DFT results

compound, symmetry, system, theory, remark, result
gaseous InCl(PH3), -, name: chloro(phosphine)indium, ωB97X-D3(BJ), -, In partial atomic charge (Hirshfeld) 0.29 e; Cl partial atomic charge (Hirshfeld) -0.37 e; net Hirshfeld charge of the phosphine fragment 0.08 e
aqueous [Cu(C3H6NO2)(H2O)4]⁺ ion, -, "octahedral, doublet, ligand bound by 1 amine N and 1 carboxyl O; ligand, in any protonation state: β-alaninate", ωB97M-V/SMD//B3LYP-D4 with no outer waters, -, Cu-O(carboxyl) bond order (Wiberg) 0.24; WBI(Cu–N_amine) 0.28; lowest Cu–H2O bond order (Wiberg) 0.06; highest Wiberg bond index (WBI) between Cu and a coordinated water molecule 0.15
gas-phase dissociation Ni(EtCp)2⁻ (rearranged) → Ni(EtCp) + EtCp⁻, -, -, ωB97M-V//ωB97X-D3(BJ), not checked against measurements, energy of dissociation at 0 K 2.41 eV
(0001)-oriented 4H-SiC in which every outermost silicon atom carries one fluorine atom, -, "etch step (*C)3SiF + H(g) → (*C)2SiHF + *C• (H• breaking the Si-C back bond, from the Si side), 0.98 nm² surface cell", transition-state theory on HSE06-D3(BJ)//r2SCAN+rVV10 with a ωB97M-V cluster correction, r2SCAN+rVV10 missed its lab check on barriers; a higher saddle may lie on the way; a lower path may exist; on the hexagonally stacked one of this polytype's two terraces; semilocal DFT tends to lower or remove radicals' barriers, log10 of the elementary-step rate per free surface site in s⁻¹ from the gas at p = 1 Torr and T = 25 °C -16.9; log10 of the elementary-step rate per free surface site in s⁻¹ from the gas at p = 1 Torr and T = 250 °C -7.6; log10 of the elementary-step rate per free surface site in s⁻¹ from the gas at p = 1 Torr and T = 600 °C -2.6
α-cristobalite SiO2(101) with 4.9 single silanols per nm², -, "reaction O-MoCl4* + GeH4 → O-MoHCl3* + GeH3Cl (ligand swap with a co-reactant; following O-H* + MoCl5 → O-MoCl4* + HCl; the grafted Mo is bonded to one O of the surface), 1.63 nm² cell", rev-vdW-DF2//r2SCAN+rVV10, not checked against measurements, "ΔE‡ (from the adsorbed state) 0.74 eV; apparent barrier referenced to separated reactants 0.62 eV; reverse activation energy from the adsorbed products 0.73 eV; Ea,overall incl. desorption (largest energy increase from any state to a later one) 0.74 eV"
zinc blende AlAs, -, "V(As)–H(i), most stable geometry for each charge state", HSE06, not checked against measurements, "(0/-1) charge transition level above the VBM at -1.5% hydrostatic volume change 1.837 eV; (0/-1) charge transition level above the VBM at +1.5% hydrostatic volume change 1.845 eV; thermodynamic transition level (0/-1) relative to the valence band maximum, uniaxial stress along [110] giving -1% strain, energetically preferred orientation 1.791 eV; thermodynamic transition level (0/-1) relative to the valence band maximum, uniaxial stress along [110] giving +1% strain, energetically preferred orientation 1.779 eV"
Mo(C6H6)2 on the bare ruthenium (0001) surface, -, "molecular adsorption, coverage 0.99 nm⁻²", rev-vdW-DF2, "the same calculation in r2SCAN+rVV10 missed its lab check; partly dissociated, with a bond stretched by over 18%; at best metastable, as a reacted form is lower in r2SCAN+rVV10", adsorption energy (negative if bound) -2.92 eV
"amorphous multicomponent oxide with In, Ga and Zn cations in a mole ratio of 1:1:2", -, "Zn atom (bonded to 4 O at 1.91 to 2.08 Å), quenched, defect-free, sample ID 3", LAK on r2SCAN geometries, "such values missed their lab check; a learned potential made the glass; the sign means little, as η is near 1", ⁶⁷Zn quadrupolar coupling constant C_Q 18.4 MHz
HfO2, Pca21, interstitial Au, r2SCAN with HSE06 band edges, a lower state may be missing; the carriers may be the host's own; a further charge may be stable, minimum stable charge q_min -1 e
isolated neutral Ge–Zr atom pair, -, "lowest-energy electronic solution found, vs. two non-interacting atoms", scalar-relativistic Hartree-Fock, not checked against measurements, energy relative to the separated atoms at R = 0.7 Å 613.8 eV; energy relative to the separated atoms at R = 0.8 Å 369.1 eV; energy relative to the separated atoms at R = 0.9 Å 234.5 eV; energy relative to the separated atoms at R = 1 Å 153.8 eV; energy relative to the separated atoms at R = 1.1 Å 102.1 eV; energy relative to the separated atoms at R = 1.2 Å 68.15 eV
Ta, Im-3m, "Al randomly substituted for Ta, 3.0 defects per 100 lattice sites", PBEsol, -, "root mean square deviation (RMSD) of atomic positions from the lattice sites 0.02 Å; largest principal strain against the perfect crystal at equal volume (in any cell, uncertain by up to 2 points) 0.2 %"
"Si(100)-(2×1), with one OH and one H on each dimer, and every OH on the same side of the row", -, "surface O atom (bonded to H, and to B of the adsorbate; donating an H bond to O; 0.7 Å above the adsorbate-free surface's top heavy atom) beside reacted BCl3 (split into BCl2HO (with OH from the slab, with no bond to the surface) and Cl (on Si)), coverage 0.85 per nm²", PBEsol ΔSCF on r2SCAN+rVV10 geometries, "its lab check passed, but had no case like this; other products may be lower", BE(O 1s) relative to E_vac of the surface prior to adsorption (single-line experimental calibration) 537.01 eV
an isolated pair of neutral Mg and Nb atoms, -, "lowest electronic state found, head-on collision, by centre-of-mass energy", scalar-relativistic r2SCAN, not checked against measurements, r_min at 1000 eV 0.4996 Å; r_min at 3000 eV 0.3275 Å
clean (110) facet of W, -, "reaction Hhfac → hfac* + H* (by O-H scission; Hhfac = hexafluoroacetylacetone (enol)), 1.13 nm² supercell", r2SCAN+rVV10, this method missed its lab check on barriers, barrier height measured from the adsorbed state 0.91 eV; transition-state energy referenced to the reactants at infinite separation -2.85 eV
amorphous InGaZnO4 of low density (4.75 g/cm³), -, "O atom (neighbours Ga at 1.88 Å (which has 3 O), Zn at 2.08 Å (4 O), In at 2.18 Å (5 O), In at 2.48 Å (6 O); 2.57 Å from the defect) at an O vacancy holding one H (charge +1; as H on metal; the missing O was bonded to 2 Ga and 1 Zn; nearest metals Ga at 1.7 Å, Ga at 1.9 Å, Zn at 2.3 Å, Ga at 3.6 Å and In at 3.8 Å)", HSE06 on r2SCAN geometries, such values missed their lab check; a learned potential made the glass, nuclear quadrupole coupling constant C_Q of ¹⁷O 3.50 MHz; quadrupolar asymmetry parameter ηQ 0.86
bare Cu2O(111), -, "ordered monolayer of the amine C8H19N (R-NH2 → RNH2*, R = octyl)", BEEF-vdW on rev-vdW-DF2 geometries, "not checked against measurements; a non-stoichiometric surface may be more stable; a small difference, which magnifies errors; at one density or more, not every molecule is bonded to the surface; at one density or more, includes a rearrangement of the surface", "reaction energy ΔEr per molecule inserted into the monolayer (from 3.23 to 4.84 molecules/nm², negative if downhill) -0.6 eV"
gaseous SiH2(NHMe2), -, name: (dimethylamine)dihydridosilicon, B2GP-PLYP-D3(BJ)//ωB97X-D3(BJ), not checked against measurements; the ion is at best metastable, vertical detachment energy of the anion (weakly bound fragments) 1.32 eV
SiH2(NMe2)2 adsorbed on bare Ir(111), -, "coverage 0.98 per nm², reacted: split into SiC4H12N2 (on Ir) and 2 × H (on Ir), 2 Si-H bonds opened", vdW-DF2, the same calculation in r2SCAN+rVV10 missed its lab check; other products may be lower, reactive adsorption energy from the gas (negative if exothermic) -2.13 eV
interstitial H near the interface of amorphous HfO2 on amorphous Al2O3, -, "2.3 Å into the amorphous HfO2 from interface 2, bonded to 1 O at charge +1, bonded to 2 Hf at charge -1", HSE06, "one site in one model; a metastable level; the H stays a proton, with its electrons on the stack's own atoms; this method missed its lab check", thermodynamic transition level ε(+1/0) relative to the valence band maximum of amorphous HfO2 5.07 eV; energy from the +1/0 transition level up to the amorphous HfO2 CBM 0.49 eV; thermodynamic transition level ε(+1/0) relative to the valence band maximum of amorphous Al2O3 4.81 eV; energy from the +1/0 transition level up to the amorphous Al2O3 CBM 0.62 eV
Pt(CO)(PH3) + CO dissociation channel of the isolated Pt(CO)2(PH3) molecule, -, -, PBE0-D3(BJ)//ωB97X-D3(BJ), not checked against measurements, BDE at 0 K 1.19 eV
"V_O defect in amorphous In-Ga oxide, In/Ga = 1/5", -, -, DD-PBE0, a learned potential made the glass; not checked against measurements, "sample-to-sample standard deviation of the long-range migration barrier out of the deepest site, charge state +2 0.24 eV"
"one molecule of N2 on a freestanding graphene monolayer missing two fused six-membered rings (10 atoms), with one hydrogen atom on each of the 8 pore-edge atoms", -, saddle-point configuration for penetration, r2SCAN+rVV10, -, centre-of-mass distance to the sheet's mid-plane 0.02 Å; in-plane c.m. offset from the middle of the defect 0.01 Å; acute angle between the molecule's axis and the sheet's normal 25 degrees; net molecular charge (Bader) -0.01 e; distance between the closest pair of molecule N and sheet H atoms 2.41 Å; N-N bond length in the molecule 1.099 Å
C at the Rh(111)/TiN(001) coincidence interface, -, "1 solute per 1.00 nm², 16:11 surface unit cell match, twist angle 4.3°, TiN strain 2.4% and -0.8%", PBEsol, "not checked against measurements; an idealized interface, with no sites tried inside the TiN", min E_seg vs. interstitial solute in bulk Rh (E_seg < 0: segregation favored) -0.69 eV
isolated neutral K–Kr atom pair, -, "b = 0 trajectory on the lowest electronic state found, as a function of relative translational energy", scalar-relativistic LDA, not checked against measurements, r_min at 1000 eV 0.541 Å; r_min at 3000 eV 0.3687 Å
"NH2/NH-terminated amorphous Si3N4 (4.3 NH2/nm², 4.3 NH/nm²)", -, "tetrakis(tert-butoxo)hafnium adsorbed on a full inhibitor layer of acetylacetone (enol) (bound by Hacac + NH2* → C5H7O2* + NH3; 3.4 per nm²), less one molecule per cell,, 1.16 nm² supercell", transition-state theory on HSE06-D3(BJ)//r2SCAN+rVV10, not checked against measurements; crowded by its periodic images; one patch of a glass that a learned potential made; the slab has a lower form; with estimated vibrations, "Ea(molecular desorption, 250 °C) in the Arrhenius rate law 1.31 eV; lg(k_des/s⁻¹), molecular desorption, T = 150 °C 8.3; lg(k_des/s⁻¹), molecular desorption, T = 250 °C 11.3"
"MeNH2 adsorbed on bare Ge(100), with buckled dimers (p(2×2))", -, "molecular adsorption, coverage 0.78 nm⁻²", ωB97M-V//r2SCAN+rVV10, the same calculation in r2SCAN+rVV10 missed its lab check, adsorption energy (negative if bound) -1.58 eV
hydroxylated anatase TiO2(001) at a terminal OH coverage of 4.7 nm⁻², -, "O atom (in C9H21O3Ti; bonded to C and Ti; accepting an H bond from O; one of 3 alike) of the adsorbed product of the step O-H* + Ti(OiPr)4 → O-Ti(OiPr)3* + iPrOH, at a coverage of 0.78/nm²", HSE06 ΔSCF on r2SCAN+rVV10 geometries, not checked against measurements; the real surface's full reconstruction is left out; the product may have lower forms, core-level O 1s binding-energy shift (relative to O bonded to C and Ti in gaseous Ti(OiPr)4) -0.31 eV
Nb5Ga3, I4/mcm, r2SCAN structure, LAK, -, average Fermi velocity 3.63 ×10⁵ m/s
the reaction MoO(acac)2* → MoO(acac)* + acac* on Mo(321), -, acac: acetylacetonate, harmonic transition-state theory on r2SCAN+rVV10//rev-vdW-DF2, the same calculation in rev-vdW-DF2 missed its lab check on barriers, "log10 of the forward rate coefficient in s⁻¹ at 200 °C 5.7; log10 of the forward rate coefficient in s⁻¹ at 300 °C 7.0; log10 of the forward rate coefficient in s⁻¹ at 400 °C 7.9; log10 of the site-normalized backward rate constant in s⁻¹ at unit coverages, 300 °C -5.8"
gaseous CrOCl, -, name: chlorooxochromium, B2GP-PLYP-D3(BJ)//ωB97X-D3(BJ), not checked against measurements; spin-contaminated; a ground state's spin is unsure, first adiabatic ionization energy 9.14 eV
WCl6(g) + 7 SiHCl3(g) → WSi2(s) + 5 SiCl4(g) + 7 HCl(g), -, -, r2SCAN+rVV10//rev-vdW-DF2, "this method missed its lab check, putting depositions too far uphill", "reaction energy without zero-point or thermal corrections 0.94 eV; free energy change of the reaction at 200 °C, 1 bar of each gas -1.29 eV; free energy change of the reaction at 300 °C, 1 bar of each gas -1.72 eV; free energy change of the reaction at 400 °C, 1 bar of each gas -2.16 eV"
a free-standing (100) film of 4 cation layers cut from non-polar orthorhombic (Pbcn) ZrO2, -, "indexed on a 5.0 × 5.6 × 5.2 Å cell, bare", r2SCAN+rVV10, "not checked against measurements; the Pbcn crystal isn't quite a minimum; the film left that phase as it relaxed, and what it became depends on the search", "d_1,2 (cation layers numbered from the surface, mean of both surfaces) 2.196 Å; d_2,3 (cation layers numbered from the surface, mean of both surfaces) 2.769 Å"